Calculated properties

a shorted capacitor of polar (Pca21) Hf0.5Zr0.5O2 (111) between Ru(0001) electrodes (6 cation planes thick, ordered alloy, hcp Ru strained to fit the film, abrupt single-domain model, polarization counted from cubic fluorite, with 1/2 H added for each outermost cation at its top interface, polarized toward the top interface, at the interface that the polarization points away from) was studied in r²SCAN+rVV10 (remark: not checked against measurements), where its Hf(film)–Ru(electrode) contacts per unit interface area equals 15.5 per nm², its minimum distance between Hf in the film and Ru in the electrode equals 3.00 Å and its average contact length d_avg from hafnium in the film to ruthenium in the electrode equals 3.43 Å.